First-principles data

FeMo in Cmme, (010) facet, 8.3 Å slab by PBEsol → vacuum work function 4.68 eV
ordered SiAs0.5P0.5, 2D sheet by HSEsol (remark: doubtful) → electron affinity (EA) 3.68 eV
SnSi2O6 in C2 by r2SCANh → calculated electronic band gap 4.81 eV
PtRbCsI6 in F-43m by r²SCAN (remark: doubtful) → orientationally averaged effective hole mass (harmonic average) 0.879 m0
SnPb3SeS3 in Pm-3m by PBE (remark: doubtful) → Hill-averaged shear modulus GH 28.89 GPa, VRH Young's modulus 73.00 GPa, elastic stiffness c11 121.7 GPa, elastic stiffness c12 16.25 GPa, elastic stiffness c44 18.87 GPa, Poisson's ratio (Hill) 0.263
Al2InN2As in P3m1, (11-20) facet, 8.7 Å slab by LDA (remark: doubtful: it includes the strain energy of another functional's geometry) → E_surf 0.78 J m⁻²
ordered Ge0.5Si0.5O2 in P21/c, (010) facet, 8.7 Å slab by PBE → E_surf 0.81 J m⁻²
ordered InAlSe1.5Te1.5, 2D sheet by PBE (remark: doubtful) → electron affinity (EA) 5.10 eV